DFT results

Calculations on Cu2BaNb2O7 [I4/mmm] with DFT-PBEsol yield a formation energy of -2.19 eV per atom.
With MACE-MPA-0 (machine-learned potential), we obtain for magnesium metaphosphate [P-31m] a formation energy of -2.33 eV per atom.
With DFT-r2SCAN, we obtain for Nb2Co8NiGa [P3m1] (remark: doubtful: it includes the strain energy of another functional's geometry) a formation energy of 0.01 eV per atom.
Calculations on TaNbNi [P4/nmm] with DFT-PBEsol yield a formation energy of -0.15 eV per atom.